Simulation summary

According to r2SCAN+rVV10, tetragonal In2MgPo4 [No. 121] has a formation energy of -0.41 eV/atom.

At the r2SCAN+rVV10 level, tetragonal rubidium hexabromostannate (Rb2SnBr6) [No. 87] shows a formation energy of -1.40 eV/atom.

According to DFT (r2SCAN), monoclinic In2CuSr8 [No. 12] has a formation energy of -0.20 eV/atom.

According to DFT (r2SCAN), orthorhombic Sn5Ir4Ba2 [No. 63] has a formation energy of -0.52 eV/atom.

At the r2SCAN+rVV10 level, triclinic BaI3 [No. 2] shows a formation energy of -1.50 eV/atom.

At the DFT (r2SCAN) level, trigonal IrSrCsH6 [No. 149] shows a formation energy of -0.50 eV/atom.

At the DFT (r2SCAN) level, tetragonal Sn12YCa3 [No. 123] shows a formation energy of -0.37 eV/atom.

According to DFT (r2SCAN), cubic MnCrTa2 [No. 225] has a formation energy of -0.02 eV/atom.